crystal	symmetry	case	theory	cell length a [Å]	lattice parameter c [Å]	ρ_calc [g cm⁻³]	⟨dNN⟩ [Å]	shortest bond length from Ca to its first coordination sphere [Å]	first-shell Ca bond distance (max.) [Å]
Sr2CaO3	P-3m1	+1% biaxial strain in the (0001) plane	DFT (r2SCAN)	3.605	8.706	4.462	2.523	2.478	2.478